r²SCAN run on Zr4CuAs in I422, No. 97 finished: phonon-limited resistivity at 300 K = 75 μΩ cm